Simulation summary

- Cs2OsO2F4 in C2/m, neutral F interstitial, 36-atom cell: r2SCAN total spin magnetic moment of the cell 1 μ_B